Calculated properties

Task: estimate the r²SCAN-D4//ωB97X-D3(BJ) result for the gas-phase ion-pair formation e⁻ + Rh(Me-amd)(CO) → Rh(Me-amd)⁻ + CO⁺ + e⁻ (Me-amd: N,N'-dimethylacetamidinato) (remark: not checked against measurements; a ground state's spin is unsure).
Answer: thermochemical threshold at 0 K 16.18 eV

Q: What does HSE06 on r²SCAN geometries give for a Ga atom (bonded to 6 O; 3.68 Å from the defect) at interstitial H (charge -1; as a hydroxyl; nearest metals In at 2.4 Å, In at 2.5 Å, Ga at 2.8 Å, In at 2.9 Å and In at 3.0 Å) in a-InGaO (In:Ga = 1:1) (remark: such values missed their lab check; a learned potential made the glass; it may ionize in a larger cell; metals trap two of the electrons, and in HSE06 such forms are almost never as stable as charge +1; includes a lasting rearrangement of the glass)?
A: The ⁷¹Ga quadrupole coupling constant (C_Q) is 13.0 MHz.

Q: What does ωB97M-V//ωB97X-D3(BJ) give for the fragmentation of gaseous WSCl⁺ to WCl⁺ and a neutral S atom (remark: not checked against measurements)?
A: The ΔE$_{diss}$(0 K) is 5.07 eV.

Q: What does r²SCAN-D4/SMD//B3LYP-D4 give for the attack by the O atom of aqueous NH$_{2}$OH on SiO$_{2}$ (modeled by the Si(OSiH$_{3}$)F$_{2}$-OSiH$_{3}$ cluster) with rupture of the Si–O bond (1 M etchant, 3 more waters treated explicitly, associative channel) (remark: this method missed its lab check; the change with temperature is unreliable)?
A: The base-10 logarithm of the per-bond Eyring rate in s⁻¹ at 80 °C and an etchant concentration of 1 mol L⁻¹ is 5.2.

Task: estimate the r²SCAN+rVV10 result for ferroelectric t-BaTiO$_{3}$(001) (P4mm) between (001)-oriented platinum plates with no voltage across them (9 cation planes thick, ending in BaO, fcc Pt strained to fit the film, abrupt single-domain model) (remark: not checked against measurements).
Answer: minimum in-plane principal strain applied to the electrode to match the film (positive for tension) 0.8 % and electrode ε$_{1}$ (higher principal value, matched to film, tensile +) 0.8 %

Task: estimate the HISS + transition-state theory with a kT/h prefactor result for V_O defect in the interface region of a-Al$_{2}$O$_{3}$ on a-InGaZnO$_{4}$ (5.1 Å into the amorphous Al2O3 from interface 2, total charge +2, reaction: H in the O vacancy + H on a nearby anion → the vacancy + H2) (remark: one path at one site in one model; not checked against measurements).
Answer: log10 of the zero-point-energy-corrected forward reaction frequency in Hz (s⁻¹) at 125 °C 0.0 and log10 of the zero-point-energy-corrected forward reaction frequency in Hz (s⁻¹) at 400 °C 5.5

Task: estimate the r²SCAN with a full core hole result for an O atom (neighbours Ga at 1.91 Å (which has 4 O), Zn at 1.92 Å (4 O), Ga at 1.94 Å (4 O), Zn at 2.43 Å (4 O); 2.71 Å from the defect) at an O vacancy (charge +2; the missing O was bonded to 2 In and 2 Zn; nearest metals In at 2.0 Å, Zn at 2.2 Å, Zn at 2.3 Å, Ga at 3.4 Å and Ga at 3.8 Å) in a-InGaZnO$_{4}$ at a low density of 5.24 g/cm³ (convolved with a 1 eV broadening function, energies calibrated on the observed peak of ZnO) (remark: such values missed their lab check; a learned potential made the glass; includes a lasting rearrangement of the glass).
Answer: O K-edge XANES onset energy at σ = 0.25 Mb 532.52 eV, O K-edge XAS centroid (528–548 eV) 538.94 eV, energy position of peak 1 of 4 in the O K-edge X-ray absorption near-edge structure 534.4 eV, O K-edge absorption peak energy (2nd of 4 peaks) 538.7 eV, energy position of peak 3 of 4 in the O K-edge absorption spectrum 542.5 eV and O K-edge XAS peak position (4th of 4 peaks) 545.0 eV

Task: estimate the r²SCAN + a Boltzmann size-effect model result for LiRhIn$_{2}$ in Fm-3m ((111) surface orientation, [10-1] transport direction, no grain boundaries, purely diffuse surface scattering) (remark: not checked against measurements; its bulk resistivity comes from a calculation that missed its lab check).
Answer: electrical resistivity at T = 295 K for a square cross-section interconnect line with 5 nm width 28.6 μΩ·cm, electrical resistivity at T = 295 K for a square cross-section interconnect line with 10 nm width 18.3 μΩ·cm and electrical resistivity at T = 295 K for a square cross-section interconnect line with 20 nm width 13.2 μΩ·cm